Calculations on HCHO* → HCO* + H* on Rh(111) already carrying 6.0 × 10¹⁴ Cl adatoms/cm² (slab area 1.01 × 10⁻¹⁴ cm² per cell) with harmonic transition-state theory on RPBE//rev-vdW-DF2 (remark: any barrier to entering the layer is left out) yield a log10(reaction probability per collision from the gas) at 300 °C, site blocking by the layer ignored of -7.3.

Calculations on the reaction MoO2(acac)2* → MoO2(acac)* + acac* on Mo(321) precovered with 9.0 NH per nm² (1.67 nm² cell, acac: acetylacetonate) with harmonic transition-state theory on rev-vdW-DF2 (remark: this method missed its lab check on clean surfaces' barriers; the barrier may be far too high, as the path may not begin at the reactant's lowest pose; the surface itself rearranges; the layer rearranges into a higher form than its reference, and a lower one may exist; the search may have missed a lower arrangement of the layer; any barrier to entering the layer is left out; only an estimate, as no saddle converged; may be too fast, as any rise to the separated fragments isn't counted) yield a log10(reaction probability per collision from the gas) at 300 °C, site blocking by the layer ignored of 0.0.

With harmonic transition-state theory on r²SCAN+rVV10//rev-vdW-DF2, we obtain for the dissociation of adsorbed (CH3)3CNH2 into adsorbed CH3C(CH2)(CH3)NH2 and H on the Ru(0001) surface precovered with 1.9 MeCp ligands per nm² (slab area 1.59 × 10⁻¹⁴ cm² per cell) (remark: the same calculation in rev-vdW-DF2 missed its lab check on clean surfaces' barriers; any barrier to entering the layer is left out; may be too fast, as any rise to the separated fragments isn't counted) a log10(reaction probability per collision from the gas) at 300 °C, site blocking by the layer ignored of 0.0.

With harmonic transition-state theory on optB88-vdW//rev-vdW-DF2, we obtain for the reaction CH3CH2I* → C2H5* + I* on Ir(111) precovered with 2.9 CH2CHCH2 per nm² (1.03 nm² cell) (remark: the same calculation in rev-vdW-DF2 missed its lab check on clean surfaces' barriers; the program warned about an electronic state; the layer rearranges into a higher form than its reference, and a lower one may exist; any barrier to entering the layer is left out) a log10(reaction probability per collision from the gas) at 300 °C, site blocking by the layer ignored of -1.6.

With harmonic transition-state theory on r²SCAN+rVV10//rev-vdW-DF2, we obtain for the reaction Ni(iPr-dad)2* → Ni(CH3CH(CH3)NCHCHNC(CH3)CH3)(iPr-dad)* + H* on Al/Ni-terminated NiAl(110) precovered with 0.6 iPr-dad per nm² (1.64 nm² cell, iPr-dad: 1,4-diisopropyl-1,4-diazabutadiene) (remark: the same calculation in rev-vdW-DF2 missed its lab check on clean surfaces' barriers; any barrier to entering the layer is left out; may be too fast, as any rise to the separated fragments isn't counted) a log10(reaction probability per collision from the gas) at 300 °C, site blocking by the layer ignored of -0.1.

Calculations on the reaction ScCp2Cl* → ScCpCl* + (Cp)* on Al/Sc-terminated Al3Sc(111) precovered with 10.3 H per nm² (slab area 2.03 × 10⁻¹⁴ cm² per cell) with harmonic transition-state theory on rev-vdW-DF2 (remark: this method missed its lab check on clean surfaces' barriers; any barrier to entering the layer is left out; DFT didn't follow the whole path; may be too fast, as any rise to the separated fragments isn't counted) yield a log10(reaction probability per collision from the gas) at 300 °C, site blocking by the layer ignored of -4.3.